First-principles data

Task: estimate the rev-vdW-DF2 result for CCH2CH2CH(O)CHC* + O* -> CCH2CHCH(O)CHC* + OH* on Ru (0001) (remark: this method missed its lab check).
Answer: activation barrier from the separately adsorbed reactants 2.23 eV

Q: What does rev-vdW-DF2 give for the reaction of adsorbed Al(CH3) with adsorbed H to give adsorbed Al and adsorbed CH4 on the Al/Rh-terminated (110) surface of RhAl (remark: this method missed its lab check)?
A: The activation barrier from the separately adsorbed reactants is 1.88 eV.

Task: estimate the rev-vdW-DF2 result for the reaction Al(CH3)2Cl2* + NiCl* → Al(CH3)Cl2* + Ni(CH3)Cl* on Al/Ni-terminated NiAl(110) (remark: this method missed its lab check; only an estimate, as no saddle converged).
Answer: activation barrier from the separately adsorbed reactants 0.76 eV

Task: estimate the optB88-vdW//rev-vdW-DF2 result for the reaction between surface-bound Al(CH3) and H that leaves Al and CH4 adsorbed on the (0001) plane of cobalt (remark: the same calculation in rev-vdW-DF2 missed its lab check).
Answer: activation barrier from the separately adsorbed reactants 1.97 eV

Q: What does r²SCAN+rVV10//rev-vdW-DF2 give for the reaction Ir(EtCp)(cod)* + H* → Ir(cod)* + EtCpH* on Ir(111) (EtCpH: 1-ethylcyclopentadiene, cod: 1,5-cyclooctadiene) (remark: the same calculation in rev-vdW-DF2 missed its lab check; the path may rise further; only an estimate, as no saddle converged)?
A: The activation barrier from the separately adsorbed reactants is 0.79 eV.

Task: estimate the r²SCAN+rVV10//rev-vdW-DF2 result for the surface step Si3H8* + F* ⟶ SiH3SiH2SiH2* + HF* on tetragonal WSi2(112) terminated by Si (remark: the same calculation in rev-vdW-DF2 missed its lab check).
Answer: activation barrier from the separately adsorbed reactants 2.03 eV

Q: What does optB88-vdW//rev-vdW-DF2 give for CHC* + O* -> C2* + OH* on Rh (211) (remark: the same calculation in rev-vdW-DF2 missed its lab check)?
A: The activation barrier from the separately adsorbed reactants is 2.09 eV.

Q: What does RPBE//rev-vdW-DF2 give for the step in which adsorbed Al(CH3)3 and adsorbed TiCl4 react to give adsorbed Al(CH3)3Cl and adsorbed TiCl3 on Al-terminated Al3Ti(110) (remark: further bonds break past the saddle)?
A: The activation barrier from the separately adsorbed reactants is 1.44 eV.

Task: estimate the RPBE//rev-vdW-DF2 result for the reaction Ta((CH3)3CNH)(NH2)* + H* → Ta(NH2)* + (CH3)3CNH2* on N-terminated ε-TaN(10-11).
Answer: activation barrier from the separately adsorbed reactants 2.05 eV

Q: What does r²SCAN+rVV10//rev-vdW-DF2 give for the step in which adsorbed TaCl5 and adsorbed AlI2 react to give adsorbed TaCl4 and adsorbed AlClI2 on Al-terminated Al3Ta(110) (remark: the same calculation in rev-vdW-DF2 missed its lab check)?
A: The activation barrier from the separately adsorbed reactants is 0.07 eV.

Task: estimate the r²SCAN+rVV10//rev-vdW-DF2 result for AlH(CH3)2* + IrCl(CO)3* -> AlH(CH3)2Cl* + Ir(CO)3* on Al/Ir-terminated IrAl (110) (remark: the same calculation in rev-vdW-DF2 missed its lab check; a bond is so stretched that an adsorbate may be little more than its pieces; the barrier may be far too high, as the path may not begin at the reactant's lowest pose; only an estimate, as no saddle converged).
Answer: activation barrier from the separately adsorbed reactants 0.64 eV

Q: What does optB88-vdW//rev-vdW-DF2 give for the surface step NH3* + F* → NH2* + HF* on an Mo(110) slab carrying 10.7 preadsorbed F atoms per nm² (surface cell area 1.12 nm²) (remark: the same calculation in rev-vdW-DF2 missed its lab check on clean surfaces' barriers; the layer rearranges into a higher form than its reference, and a lower one may exist; the layer has a lower arrangement that the search missed)?
A: The activation barrier from the separately adsorbed reactants is 1.16 eV.

Q: What does RPBE//rev-vdW-DF2 give for the step in which adsorbed RuCl4 and adsorbed AlH3 react to give adsorbed AlH3Cl and adsorbed RuCl3 on Al-terminated RuAl(100)?
A: The activation barrier from the separately adsorbed reactants is 0.76 eV.

Q: What does optB88-vdW//rev-vdW-DF2 give for the reaction Mo((CH3)3CN)2(N(CH3)2)(NH2)* + H* → Mo((CH3)3CN)2(NH2)* + HN(CH3)2* on Mo/N-terminated β-Mo2N(001) (remark: the same calculation in rev-vdW-DF2 missed its lab check; the program warned about an electronic state; the saddle is only one stage's, and another may be higher; DFT didn't follow the whole path)?
A: The activation barrier from the separately adsorbed reactants is 1.62 eV.

Q: What does RPBE//rev-vdW-DF2 give for the reaction TiCpCl3* + H* → TiCpCl2* + HCl* on Si-terminated C49-TiSi2(021) (axes a < c < b) (remark: only an estimate, as no saddle converged)?
A: The activation barrier from the separately adsorbed reactants is 0.90 eV.

Q: What does rev-vdW-DF2 give for the reaction Rh(Me-amd)(CO)2* + H* → Rh(CO)2* + HMe-amd* on Si-terminated MnP-type RhSi(011) (axes b < a < c) (HMe-amd: N,N'-dimethylacetamidine, Me-amd: N,N'-dimethylacetamidinate) (remark: this method missed its lab check)?
A: The activation barrier from the separately adsorbed reactants is 0.51 eV.

Q: What does rev-vdW-DF2 give for the reaction Ni(EtCp)2* + H* → Ni(EtCp)* + EtCpH* on Ni/Si-terminated NiSi(111) (EtCpH: 1-ethylcyclopentadiene) (remark: this method missed its lab check; the path may rise further; only an estimate, as no saddle converged)?
A: The activation barrier from the separately adsorbed reactants is 1.83 eV.

Task: estimate the rev-vdW-DF2 result for the reaction Ti(CH3)Br3* + H* → TiBr3* + CH4* on Al-terminated γ-TiAl(110) (remark: this method missed its lab check; a much lower path may exist).
Answer: activation barrier from the separately adsorbed reactants 1.48 eV

Q: What does r²SCAN+rVV10//rev-vdW-DF2 give for the reaction Ni(Me-amd)* + O* → Ni(CH3NC(CH3)NCH2)* + OH* on Ni(111) (Me-amd: N,N'-dimethylacetamidinate) (remark: the same calculation in rev-vdW-DF2 missed its lab check)?
A: The activation barrier from the separately adsorbed reactants is 1.18 eV.

Q: What does r²SCAN+rVV10//rev-vdW-DF2 give for the Langmuir–Hinshelwood step H* + Ti(N(CH3)2)(NH2)* → HN(CH3)2* + Ti(NH2)* on TiN(100) (N/Ti-terminated) (remark: the same calculation in rev-vdW-DF2 missed its lab check; the saddle is only one stage's, and another may be higher; DFT didn't follow the whole path)?
A: The activation barrier from the separately adsorbed reactants is 1.99 eV.

Q: What does optB88-vdW//rev-vdW-DF2 give for the step in which adsorbed NbCl5 and adsorbed SiI3 react to give adsorbed NbCl4 and adsorbed SiClI3 on Si-terminated NbSi2(10-12) (remark: the same calculation in rev-vdW-DF2 missed its lab check; a lower path, on which other bonds change too, may exist; further bonds break past the saddle)?
A: The activation barrier from the separately adsorbed reactants is 0.95 eV.

Task: estimate the rev-vdW-DF2 result for the reaction H2* + I* → HI* + H* on Si-terminated TiSi(210) (axes b < c < a) (remark: this method missed its lab check).
Answer: activation barrier from the separately adsorbed reactants 1.42 eV

Q: What does r²SCAN+rVV10//rev-vdW-DF2 give for the reaction Ta(CH3)3Cl2* + H* → Ta(CH3)3Cl* + HCl* on Si-terminated TaSi2(10-12) (remark: the same calculation in rev-vdW-DF2 missed its lab check)?
A: The activation barrier from the separately adsorbed reactants is 1.47 eV.

Task: estimate the r²SCAN+rVV10//rev-vdW-DF2 result for the reaction CoCl2* + Al* → AlCl* + CoCl* on Al/Co-terminated CoAl(110) (remark: the same calculation in rev-vdW-DF2 missed its lab check; the energy of spin polarization is rev-vdW-DF2's; the saddle is only one stage's, and another may be higher; a lower minimum lies just before the saddle; DFT didn't follow the whole path; the slab's lower magnetic state isn't used).
Answer: activation barrier from the separately adsorbed reactants 0.11 eV